DFT results

Compound  System  Method  Remark  net Ru loading per cycle at T = 300 °C [atoms/nm²]  net Ru loading per cycle at T = 400 °C [atoms/nm²]
thermal ALD Ru (surface: Ru(0001), pulse order: RuCp2, O2, CH3OH)  doses: 10 Pa for 2 s then 100 Pa for 10 s then 100 Pa for 10 s, with 5 s purges  a mean-field microkinetic model on r²SCAN+rVV10//rev-vdW-DF2 (worse than guessing on published processes)  this model missed its lab check; the model has no sink for the precursor's carbon, so any that stays limits growth; self-limited growth  1.9  1.0